At the DFT (PBEsol) level, a scandium-for-niobium substitution in NbO (space group Pm-3m) (1 in 12) shows a D(E) averaged from about 0.4 eV below to about 0.4 eV above E_F of 0.339 states/eV per atom. According to MACE-MPA-0 (machine-learned potential), ZnBi2O6 (space group P-31m) has a formation energy of -0.99 eV atom⁻¹. According to AM05, a sodium-for-magnesium substitution in wolframite-type MgO4W (1 in 4) has a calculated largest energy gap near the Fermi level of 3.240 eV and a calculated energy gap between occupied and unoccupied states of 0.120 eV. Measurements on undoped MgO4W (wolframite, P2/c) find a band gap of 4.06 eV (direct, optical absorption). According to hybrid DFT (HSE06), a rhenium-for-molybdenum substitution in MoSi2 (space group Pnma) (12.5% Re) has a D(E) averaged from about 0.4 eV below to about 0.4 eV above E_F of 0.092 states/eV per atom.